{"compound": "(112̄0)-oriented N₂TiZr surface", "space_group": "R3̄m", "system": "7.8 Å thick layer", "method": "PBE", "electronic density of states near the Fermi level (within about 0.2 eV) [states/eV per atom]": 0.533}